Within HSE06 hybrid DFT, trigonal Ga3Al3As5Sb (space group P3m1) is found to have a calculated width of the largest electronic gap close to E_F of 0.479 eV and a calculated HOMO-LUMO gap of 0.479 eV.